First-principles data

Nb2AsP (010) surface (Imm2, no. 44), 8.5 Å thick by DFT-PBEsol => density of states within about 0.2 eV of the Fermi level 0.718 states/eV per atom